First-principles data

[r2SCAN meta-GGA] tetragonal Ni2Au3Al3 [P4mm], (110) surface, film 4.6 angstroms in thickness: surface energy per unit area = 0.99 J/m^2
[MACE-MPA-0 (machine-learned potential)] Rh3Ni2 [C2/m], (100) surface, 7.5 Å film: surface energy per unit area = 2.08 J/m^2